crystal; symmetry; system; functional; remark; bulk modulus [GPa]; measured
RuVHf2; P4/mmm; -; PBEsol; not the ground state; 164; -
Mo6AlGe; Pm-3; -; PET-OMAD-S (machine-learned potential); -; 231; -
CuK4RbO2Se; P4/mmm; -; MACE-MPA-0 (machine-learned potential); -; 22; -
Al4PN2Sb; P-4m2; -; PBEsol; -; 109; -
CdCu2GeS2Se2; Fmm2; -; CAM-B3LYP; -; 65; -
AlYO3; R-3; -; PET-OMat-S (machine-learned potential); -; 169; AlYO3 (Pnma): bulk modulus 192 GPa
ZrTeHBr; R3m; -; SevenNet-0+D3(BJ) (machine-learned potential); -; 34; -
ScInN2; P2/m; -; LDA; -; 211; -
ZnIrTiMg; F-43m; -; PET-OMAD-S (machine-learned potential); -; 143; -
HfSc2B6; P6/mmm; -; MACE-MPA-0 (machine-learned potential); -; 223; -
Pd3SeS5; R3; -; rVV10; -; 59; -
IrPS; Pmn21; -; PBEsol; -; 203; -
AlGa2YAs4; I-42m; -; HSE06; -; 64; -
Pb2MgS2Se; Immm; -; PBEsol; -; 61; -
CaRb2Cl2I2; I4/mmm; -; LDA; -; 21; -
Mg2CaSb2; P-3m1; -; PBEsol; -; 43; -
Mg5CuY; P4/mmm; -; HSE06; -; 43; -
Ti2PtHfS8; P3m1; -; rVV10; -; 43; -
chalcopyrite CuGaSe2; I-42d; at 0.5 GPa; PBEsol; -; 73; CuGaSe2 (chalcopyrite, I-42d) at ambient pressure: bulk modulus 71 GPa
ordered TaGe0.5Si1.5; Amm2; -; PET-MAD-S 1.6 (machine-learned potential); -; 153; -
In2AuBaSi; I4mm; -; PBEsol; -; 62; -
MgYPd4; F-43m; -; PBEsol; -; 137; -
AlInBSb3; Pmn21; -; PBEsol; -; 56; -
Zr2MoRh; Fm-3m; -; PBEsol; -; 176; -